HSE gives a C vacancy near the interface of SiO2 on 4H-SiC(11-20) (5.3 Å into the 4H-SiC from interface 2, at a site bonded to 4 Si) (remark: one site in one model) a net spin polarization N↑ − N↓ in charge state -1 of 1 Bohr magnetons, a d(Si–Si), shortest across the vacancy in the -1 charge state of 2.56 Å and a max. Hirshfeld spin per atom (Si, q = -1) of 0.18 Bohr magnetons.

HSE06 on r2SCAN geometries predicts that a Ga atom (neighbours O at 1.80, 1.82 and 1.85 Å; H at 1.67 Å; nearest metal Ga at 2.83 Å; 1.67 Å from the defect) at an O vacancy holding one H (charge +1; as H on metal; the missing O was bonded to 2 Ga and 1 Zn; nearest metals Ga at 2.0 Å, Ga at 2.0 Å, Zn at 2.9 Å, Ga at 3.2 Å and Ga at 3.3 Å) in a-InGaZnO (In:Ga:Zn = 1:3:2) (remark: such values missed their lab check; a learned potential made the glass) has a C_Q(⁷¹Ga) of 15.9 MHz and an electric field gradient asymmetry parameter of 0.86.

r2SCAN+rVV10 gives an inhibitor layer of butanethiol (bound by BuSH → C4H9S* + ½ H2) on clean Co(0001) (1.47 nm² slab cell, inhibitor loading 0.7 molecules/nm²) a covered area fraction (van der Waals spheres) of 0.21, a diameter of the largest pinhole in the layer of 8.8 Å and a mean molecular height above the surface, measured to the topmost atom of 4.7 Å.

r2SCAN+rVV10 predicts that the reaction MoCp2H2 → MoH2(C5H5)* + C5H5* (MoCp2H2 = bis(cyclopentadienyl)dihydridomolybdenum) on clean (001) surface of C54-type TiSi$_{2}$ (1.57 nm² surface unit cell) (remark: this method missed its lab check on barriers; a higher saddle may lie on the way; other bonds change too; the adsorbed molecule has a nearly broken bond; the slab has a lower form) has an activation barrier from the adsorbed state of 1.20 eV.

ωB97M-V//ωB97X-D3(BJ) predicts that BiCl$_{2}$⁻ formation by gas-phase elimination of atomic Cl from BiCl$_{3}$⁻ (remark: not checked against measurements) has a D(0 K) of 3.01 eV.

optB86b-vdW on r2SCAN geometries predicts that the In$_{\mathrm{W}}$ defect in tetragonal WSi$_{2}$ in #139 (remark: not checked against measurements; may not be converged with the cell's size) has a defect formation energy of dissolved In, chemical potentials fixed by bulk In and bulk W of 5.14 eV.

r²SCAN predicts that the Co$_{\mathrm{i}}$ defect in c-BN (remark: a lower state may be missing) has a local magnetic moment on the Co atom in charge state +1, within its PAW sphere of 1.56 Bohr magnetons and a local magnetic moment on the Co atom in charge state 0, within its PAW sphere of 0.95 Bohr magnetons.

r2SCAN+rVV10 gives the reaction [C4H7O2]* + HfCl4 → Cl* + [C4H7O2]HfCl3* at a full inhibitor layer of butanoic acid (bound by nPrCOOH → C4H7O2* + ½ H2; 6.3 per nm²), less one molecule per cell, on clean Ru(0001) (1.57 nm² surface unit cell) (remark: not checked against measurements; from a constrained structure, not a true saddle; the top may be a constrained point on the way into the layer) a transition-state energy relative to the separated reactants of 1.12 eV.

rev-vdW-DF2 predicts that atomic Co adsorbed on Co/Si-terminated CoSi(100) precovered with 9.4 SiCl per nm² (1.17 nm² cell) (remark: this method missed its lab check on clean surfaces) has a ΔE$_{f}$ (reference: Co(s)) of -0.56 eV and a ΔΔE_ads vs. clean surface (positive = weaker binding) of -1.68 eV.

r²SCAN predicts that B$_{\mathrm{i}}$ migration in tetragonal AlTi in #123 (B surrounded by 3 Al and 3 Ti at the rate-determining saddle point for three-dimensional diffusion) (remark: run without spin, though r2SCAN would give the crystal moments; rough, from a coarse k-mesh) has a relaxation volume of 11.5 Å3.

RPBE gives B substituting for Si at the coincidence interface of tetragonal MoSi2(110) with β-Si3N4(0001) (one solute atom per 0.53 nm², matched at 3:1 surface cells, rotated by 29.9°, Si3N4 strained by 3.1% and 2.8%) (remark: the same calculation in r2SCAN missed its lab check; an idealized interface, with no sites tried inside the Si3N4; the fracture surfaces are metastable; includes a transfer of charge that parted faces wouldn't have) a ΔW$_{sep}$ per solute atom (Rice-Wang), solute on the Si$_{3}$N$_{4}$ fracture surface, negative for embrittlement of 1.39 eV.

HISS predicts that F on O's site in amorphous In-Ga oxide (In:Ga = 1:1) (at an O site originally bonded to Ga at 2.02 Å, In at 2.09 Å, In at 2.17 Å, In at 2.33 Å, Fermi level at the conduction band minimum, against ½F2 and ½O2) (remark: a learned potential made the glass; not checked against measurements; one site in one model) has a formation energy in charge state +1 of 0.01 eV.